Computed values

Crystal & System & Method & Remark & Isotropic ⁵⁵Mn hyperfine coupling a [MHz] & Axial ⁵⁵Mn hyperfine coupling b (A∥ = a + 2b) [MHz] \\
\hline
GaN & manganese–scandium defect pair (Mn_Ga–Sc_Ga), charge +2, spin 1, about Cs symmetry, nucleus: Mn with 4 N at 1.78 to 1.81 Å, part of the defect and with the most spin & HSE06 & transition-metal guests' couplings missed their lab check; the orbital term is left out, and may be large & -72.7 & -6.06 \\